Calculated properties

Compound, Symmetry, Theory, Energy of mixing from ZrAl3 and HfAl3 in the I4/mmm structure [meV/atom]
Al12Zr3Hf, Amm2, MACE-MPA-0 (machine-learned potential), -0.020